- SrAl2S4 (I422): LDA (remark: doubtful) electron effective mass 0.44 electron masses
- GaAgGeSe$_4$ (I-4): WC electron effective mass 0.12 electron masses
- calcium mercury iodide (Ca$_2$HgI$_4$) (R-3m): LDA electron effective mass 0.70 electron masses
- InTlCaBrCl$_3$ (Cm): r2SCAN electron effective mass 0.61 electron masses